Simulation summary

RPBE ΔSCF on r2SCAN+rVV10 geometries gives a C atom (bonded to 3 H and C; one of 2 alike) of intact adsorbed SiH3(NEt2) on pristine molybdenum (110) substrate (0.89 nm⁻² coverage) (remark: its lab check passed, but had no case like this; at best metastable, as a reacted form is lower; the hole is probably overscreened in this small cell; a charge-transfer final state, so the main line may lie higher) a C 1s binding energy (referenced to the Fermi level, calibrated to one measured line) of 285.32 eV.
HSE06 ΔSCF on r2SCAN+rVV10 geometries predicts that a C atom (in CO2; bonded to 2 O, and to N of the surface) of reacted CO2 (turned into CH2NO2 (with NH2 from the slab, on Al)) on (3NH2 + NH3)/AlN(0001) with one adsorbate on each top-layer Al (1.00 nm⁻² coverage) (remark: its lab check passed, but had no case like this; the slab has an unscreened polarization field; the slab's own field lowers the top's lines by roughly 0.55 eV against the substrate's; other products may be lower; less sure, as electrons probably drifted into a level that the hole pulls down) has a C 1s binding energy (referenced to the vacuum level of the adsorbate-free surface, calibrated to one measured line) of 293.72 eV.
r2SCAN ΔSCF on r2SCAN+rVV10 geometries predicts that a C atom (bonded to O and 2 C, and to O of the surface) of intact adsorbed acetone on bare m-HfO2(-111) surface (0.76 nm⁻² coverage) (remark: its lab check passed, but had no case like this; a bond of the surface opens) has a C 1s binding energy (referenced to the vacuum level of the adsorbate-free surface, calibrated to one measured line) of 292.71 eV.
r2SCAN ΔSCF on r2SCAN+rVV10 geometries gives a C atom (bonded to H, 2 C and Co; one of 3 alike) of intact adsorbed CoCp2 on pristine rhodium (111) substrate (1.01 nm⁻² coverage) (remark: its lab check passed, but had no case like this; partly dissociated, with a bond stretched by over 18%; includes a rearrangement of the slab) a C 1s binding energy (referenced to the Fermi level, calibrated to one measured line) of 284.40 eV.
RPBE ΔSCF on r2SCAN+rVV10 geometries predicts that a C atom (bonded to 3 H and Si; one of 3 alike) of intact adsorbed SiMe3(OH) on pristine iridium (111) substrate (0.98 nm⁻² coverage) (remark: its lab check passed, but had no case like this) has a C 1s binding energy (referenced to the Fermi level, calibrated to one measured line) of 283.84 eV.
PBEsol ΔSCF on r2SCAN+rVV10 geometries gives a C atom (bonded to O and Co, and to O of the surface) of intact adsorbed dicobalt hexacarbonyl tert-butylacetylene on clean α-Al2O3(0001) surface (0.73 nm⁻² coverage) (remark: its lab check passed, but had no case like this; a bond of the surface opens; less sure, as electrons probably drifted into a level that the hole pulls down) a C 1s binding energy (referenced to the vacuum level of the adsorbate-free surface, calibrated to one measured line) of 293.23 eV.
PBEsol ΔSCF on r2SCAN+rVV10 geometries gives a C atom (bonded to 3 H and Si; one of 3 alike) of intact adsorbed SiMe3(NH2) on pristine copper (111) substrate (1.14 nm⁻² coverage) (remark: its lab check passed, but had no case like this; the hole is probably overscreened in this small cell) a C 1s binding energy (referenced to the Fermi level, calibrated to one measured line) of 284.28 eV.
PBEsol ΔSCF on r2SCAN+rVV10 geometries predicts that a C atom (in C5H5Mg; bonded to H, 2 C and Mg; one of 5 alike) of the adsorbed product of the step O-H* + MgCp2 → O-Mg(C5H5)* + CpH on OH-terminated β-Ga2O3(010) with 5.8 terminal and 5.8 bridging hydroxyls per nm² (0.73 nm⁻² coverage) (remark: its lab check passed, but had no case like this; the product may have lower forms) has a C 1s binding energy (referenced to the vacuum level of the adsorbate-free surface, calibrated to one measured line) of 288.88 eV.
PBEsol ΔSCF on r2SCAN+rVV10 geometries predicts that a C atom (in C7H12HfNO; bonded to H, 2 C and Hf; one of 5 alike) of the adsorbed product of the step O-Hf(C5H5)(NMe2)2* + H2O → O-Hf(C5H5)(NMe2)(OH)* + HNMe2 (earlier: HfCp(NMe2)3 binds at O-H and loses NMe2 as HNMe2) on a-Ta2O5 functionalized with OH at 4.7 groups/nm² (0.79 nm⁻² coverage) (remark: its lab check passed, but had no case like this; one small patch, and a learned potential made the glass; the surface is metastable, as it has a lower form; the product may have lower forms) has a C 1s binding energy (referenced to the vacuum level of the adsorbate-free surface, calibrated to one measured line) of 289.48 eV.
RPBE ΔSCF on r2SCAN+rVV10 geometries gives a C atom (bonded to 3 H and C) of intact adsorbed EtCOOH on clean cubic TaN(100) in a distorted geometry (0.65 nm⁻² coverage) (remark: its lab check passed, but had no case like this; the thin slab distorts; the surface is metastable, as it has a lower form; the slab is probably too thin, so it may be 0.4 eV off; at best metastable, as a reacted form is lower) a C 1s binding energy (referenced to the Fermi level, calibrated to one measured line) of 285.82 eV.
r2SCAN ΔSCF on r2SCAN+rVV10 geometries predicts that a C atom (in C3H9Si; bonded to 3 H and Si; one of 2 alike) of reacted SiMe3Cl (split into C3H9Si (on Cu and O) and Cl (on Cu)) on Cu2O(111) (clean surface) (0.81 nm⁻² coverage) (remark: its lab check passed, but had no case like this; another termination may be more stable; the surface is metastable, as it has a lower form; includes a rearrangement of the slab; other products may be lower) has a C 1s binding energy (referenced to the vacuum level of the adsorbate-free surface, calibrated to one measured line) of 289.17 eV.
HSE06 ΔSCF on r2SCAN+rVV10 geometries gives a C atom (in C2H5O; bonded to 3 H and C) of reacted EtOH (split into C2H5O (on Zr) and H (on O)) on bare monoclinic ZrO2(001) (coverage 0.93 per nm²) (remark: its lab check passed, but had no case like this; the surface is metastable, as it has a lower form; other products may be lower) a C 1s binding energy (referenced to the vacuum level of the adsorbate-free surface, calibrated to one measured line) of 290.06 eV.
PBEsol ΔSCF on r2SCAN+rVV10 geometries predicts that a C atom (in C5HF6O2; bonded to 3 F and C; C-F 1.34 to 1.35 Å, C-C 1.56 Å) of reacted hexafluoroacetylacetone (enol) (split into C5HF6O2 (on Ga and N) and H (on N)) on bare GaN(10-10) (coverage 1.01 per nm²) (remark: its lab check passed, but had no case like this; other products may be lower) has a C 1s binding energy (referenced to the vacuum level of the adsorbate-free surface, calibrated to one measured line) of 296.35 eV.
r2SCAN ΔSCF on r2SCAN+rVV10 geometries predicts that a C atom (in CHCoO2; bonded to H, 2 O and Co) of the adsorbed product of the step O-Co(C5H5)* + HCOOH → O-Co(O2CH)* + CpH (earlier: CoCp2 binds at O-H and loses Cp as CpH) on low-cristobalite SiO2 (101) facet terminated by single silanols at 4.9/nm² (0.61 nm⁻² coverage) (remark: its lab check passed, but had no case like this; the product may have lower forms; less sure, as electrons probably drifted into a level that the hole pulls down) has a C 1s binding energy (referenced to the vacuum level of the adsorbate-free surface, calibrated to one measured line) of 294.39 eV.
PBEsol ΔSCF on r2SCAN geometries predicts that a C atom (bonded to 5 Ti at 2.04 to 2.10 Å; 2.1 Å from the defect's centre; 1.9 Å into the electrode from the electrode's outer plane) at a Ti vacancy (in the electrode's outer plane) in a stack of metal-insulator-metal stack (amorphous HfO2, Ti3AlC(001) electrodes) (remark: atoms' shifts narrowly missed their lab check; one small model of the interface; the stack's own moments are left out) has a C 1s BE (vs. EF, calibrated to one measured line) of 282.10 eV, a C 1s XPS chemical shift from the mean line of the electrode interior in the defect-free stack of -0.35 eV, a C 1s ΔBE (initial-state part, ref. mean BE inside the electrode without the defect) of -0.21 eV and a C 1s CLS, final-state part (ref. electrode interior mean, no defect) of -0.14 eV.
RPBE ΔSCF on r2SCAN+rVV10 geometries gives a C atom (bonded to 2 H and 2 C, and to Ru of the surface) of intact adsorbed CpH on pristine ruthenium (0001) substrate (0.99 nm⁻² coverage) (remark: its lab check passed, but had no case like this) a C 1s binding energy (referenced to the Fermi level, calibrated to one measured line) of 284.78 eV.
PBEsol ΔSCF on r2SCAN+rVV10 geometries predicts that a C atom (bonded to 3 H and Si) of intact adsorbed SiMeCl3 on TiN(100) (clean surface) (0.86 nm⁻² coverage) (remark: its lab check passed, but had no case like this; at best metastable, as a reacted form is lower) has a C 1s binding energy (referenced to the Fermi level, calibrated to one measured line) of 284.99 eV.
PBEsol ΔSCF on r2SCAN+rVV10 geometries gives a C atom (in C2H6In; bonded to 3 H and In; C-In 2.23 Å) of reacted InMe3 (split into C2H6In (on In and P) and CH3 (on P)) on InP(110) (clean surface) (0.68 nm⁻² coverage) (remark: its lab check passed, but had no case like this; other products may be lower) a C 1s binding energy (referenced to the vacuum level of the adsorbate-free surface, calibrated to one measured line) of 288.26 eV.
PBEsol ΔSCF on r2SCAN+rVV10 geometries predicts that a C atom (in a molecule with no bond to the surface; bonded to 3 C) of intact adsorbed benzaldehyde on OH/H-terminated Si(100)-(2×1) (one of each per dimer, all OH on the same side of the dimer row) (0.85 nm⁻² coverage) (remark: its lab check passed, but had no case like this; the surface is metastable, as it has a lower form; at best metastable, as a reacted form is lower; less sure, as electrons probably drifted into a level that the hole pulls down) has a C 1s binding energy (referenced to the vacuum level of the adsorbate-free surface, calibrated to one measured line) of 290.27 eV.
RPBE ΔSCF on r2SCAN+rVV10 geometries gives a C atom (in CH3; bonded to 3 H, and to Al of the surface) of the adsorbed product of the step GaMe3 → GaMe2* + Me* on bare Al(111) (coverage 0.91 per nm²) (remark: its lab check passed, but had no case like this; the product may have lower forms) a C 1s binding energy (referenced to the Fermi level, calibrated to one measured line) of 283.14 eV.
r2SCAN ΔSCF on r2SCAN+rVV10 geometries gives a C atom (in CHO2; bonded to H and 2 O) of the adsorbed product of the step OH* + HCOOH → O2CH* + H2O on (0001) face of hexagonal-phase La2O3 after hydroxylation, with OH at an areal density of 10.0 nm⁻² (0.83 nm⁻² coverage) (remark: its lab check passed, but had no case like this; one of several forms of this termination; the surface is metastable, as it has a lower form; the product may have lower forms; a little less sure, as it converged slowly) a C 1s binding energy (referenced to the vacuum level of the adsorbate-free surface, calibrated to one measured line) of 292.55 eV.
r2SCAN ΔSCF on r2SCAN+rVV10 geometries gives a C atom (bonded to 2 H, C and Al; one of 2 alike) of intact adsorbed AlEt3 on GaAs(110) (clean surface) (0.74 nm⁻² coverage) (remark: its lab check passed, but had no case like this; partly dissociated, with a bond stretched by over 18%) a C 1s binding energy (referenced to the vacuum level of the adsorbate-free surface, calibrated to one measured line) of 288.52 eV.
PBEsol ΔSCF on r2SCAN+rVV10 geometries predicts that a C atom (bonded to 3 F and C; one of 2 alike) of intact adsorbed hexafluoroacetylacetone (enol) on clean (101) face of TiO2 in the anatase structure (0.86 nm⁻² coverage) (remark: its lab check passed, but had no case like this; at best metastable, as a reacted form is lower) has a C 1s binding energy (referenced to the vacuum level of the adsorbate-free surface, calibrated to one measured line) of 297.31 eV.
PBEsol ΔSCF on r2SCAN+rVV10 geometries gives a C atom (bonded to 3 H and Si; one of 3 alike) of intact adsorbed SiMe3Cl on fluorinated wurtzite ZnO(10-10) slab, 11.9 F per nm² (0.75 nm⁻² coverage) (remark: its lab check passed, but had no case like this; the surface is metastable, as it has a lower form; at best metastable, as a reacted form is lower; a bond of the surface opens) a C 1s binding energy (referenced to the vacuum level of the adsorbate-free surface, calibrated to one measured line) of 290.63 eV.